Simulation summary

r2SCAN meta-GGA predicts that C2 La1 Ru2 (Fddd, no. 70) has a ρ_calc of 8.59 g/cm3, an energy relative to competing phases of 40 meV/atom, a cohesive energy of 6.55 eV/atom and a density of states at the Fermi energy of 0.51 per eV per atom.
r2SCAN meta-GGA predicts that Ag5 Au4 Mg1 (P-1, no. 2) has a ρ_calc of 12.93 g/cm3, an energy relative to competing phases of 25 meV/atom, a cohesive energy of 3.14 eV/atom and a density of states at the Fermi energy of 0.26 per eV per atom.
r2SCAN+rVV10 gives B1 Bi2 O5 (Cmc2_1, no. 36) a ρ_calc of 8.41 g/cm3, a cohesive energy of 4.85 eV/atom and a density of states at the Fermi energy of 0.26 per eV per atom.
r2SCAN+rVV10 gives La6 N5 (R-3m, no. 166) a ρ_calc of 6.67 g/cm3, an energy relative to competing phases of -3 meV/atom, a cohesive energy of 5.95 eV/atom and a density of states at the Fermi energy of 0.31 per eV per atom.
r2SCAN meta-GGA predicts that Ag2 Ba5 (C2/c, no. 15) has a ρ_calc of 4.45 g/cm3, a cohesive energy of 2.42 eV/atom and a density of states at the Fermi energy of 1.01 per eV per atom.
r2SCAN+rVV10 gives La2 Pb1 Se4 (I-42d, no. 122) a ρ_calc of 7.04 g/cm3, an energy relative to competing phases of 9 meV/atom and a cohesive energy of 5.06 eV/atom.
r2SCAN+U+rVV10 predicts that Br6 Sr2 V1 (C2/m, no. 12) has a ρ_calc of 4.19 g/cm3 and an energy relative to competing phases of 66 meV/atom.
r2SCAN meta-GGA predicts that Lu4 O12 Zr3 (P-1, no. 2) has a ρ_calc of 7.95 g/cm3, an energy relative to competing phases of -20 meV/atom and a cohesive energy of 7.39 eV/atom.
r2SCAN+rVV10 predicts that As3 In5 Se3 (Pmm2, no. 25) has a ρ_calc of 5.39 g/cm3, an energy relative to competing phases of 15 meV/atom and a cohesive energy of 3.26 eV/atom.
r2SCAN meta-GGA gives Ba3Ta4O12 (Im-3m) a ρ_calc of 8.33 g/cm3, an energy relative to competing phases of 26 meV/atom, a cohesive energy of 7.00 eV/atom and a density of states at the Fermi energy of 0.18 per eV per atom.
r2SCAN+rVV10 predicts that Hf1 Se2 Tl1 (R-3m, no. 166) has a ρ_calc of 8.64 g/cm3, a cohesive energy of 4.74 eV/atom and a density of states at the Fermi energy of 0.51 per eV per atom.
r2SCAN+rVV10 predicts that Hg4SeS3 (P3221) has a ρ_calc of 8.30 g/cm3, an energy relative to competing phases of 5 meV/atom and a cohesive energy of 2.10 eV/atom.
r2SCAN+rVV10 gives tolovkite (IrSbS) (P2_13, no. 198) a ρ_calc of 10.37 g/cm3, an energy relative to competing phases of -119 meV/atom and a cohesive energy of 5.09 eV/atom. As measured, it has a density of 10.5 g/cm³ (tolovkite, calculated from X-ray cell).
r2SCAN meta-GGA gives Li3VS4 (P-43m) a ρ_calc of 1.59 g/cm3, an energy relative to competing phases of -6 meV/atom and a cohesive energy of 3.91 eV/atom.
r2SCAN meta-GGA gives Hf1 P2 Ti2 Zr1 (Pmc2_1, no. 26) a ρ_calc of 7.27 g/cm3, an energy relative to competing phases of 1 meV/atom, a cohesive energy of 5.95 eV/atom and a density of states at the Fermi energy of 0.73 per eV per atom.
r2SCAN+rVV10 gives Mg4ZnO5 (I4/m) a ρ_calc of 4.32 g/cm3, an energy relative to competing phases of 13 meV/atom and a cohesive energy of 5.06 eV/atom.
r2SCAN meta-GGA predicts that A-type La2O3 has a ρ_calc of 6.58 g/cm3, an energy relative to competing phases of -446 meV/atom and a cohesive energy of 6.96 eV/atom. In experiments on it, the density is 6.51 g/cm³ (hexagonal, X-ray) and the cohesive energy is 6.98 eV per atom (atomization enthalpy at 298 K, from measured heats, thermochemical cycle).
vdW-DF-cx gives S1 Sb3 Se2 (P-3m1, no. 164) a ρ_calc of 5.84 g/cm3, an energy relative to competing phases of 9 meV/atom and a density of states at the Fermi energy of 0.04 per eV per atom.
r2SCAN+rVV10 gives Co1 Nb1 O4 (C2/m, no. 12) a ρ_calc of 5.13 g/cm3, an energy relative to competing phases of 54 meV/atom and a cohesive energy of 6.09 eV/atom.
r2SCAN meta-GGA gives H10 Mg3 Sr2 (C2/m, no. 12) a ρ_calc of 2.50 g/cm3, an energy relative to competing phases of 1 meV/atom and a cohesive energy of 2.58 eV/atom.
r2SCAN meta-GGA gives Cu1 Ga1 S1 Se1 (Cc, no. 9) a ρ_calc of 5.04 g/cm3, an energy relative to competing phases of 5 meV/atom and a cohesive energy of 3.69 eV/atom.
r2SCAN+U predicts that cupromolybdite (Cu3Mo2O9) has a ρ_calc of 4.50 g/cm3 and an energy relative to competing phases of 9 meV/atom.
r2SCAN meta-GGA predicts that Ruddlesden-Popper Sr2TiO4 has a ρ_calc of 5.01 g/cm3, an energy relative to competing phases of -11 meV/atom and a cohesive energy of 6.15 eV/atom. Experimentally, it has a density of 4.7 g/cm³.
r2SCAN+U gives Ni2V4O9 (Cc) a ρ_calc of 5.22 g/cm3 and an energy relative to competing phases of 29 meV/atom.